| Formula | Case | Method | Remark | Local moment on the solute [μB] | Change in the total moment from the defect [μB] |
|---|---|---|---|---|---|
| theta-TaN | complex formed by molybdenum substituting for tantalum and a tantalum-site vacancy, at the lowest point of the migration energy curve | DFT-PBEsol | not checked against measurements | 0.0 | 0.0 |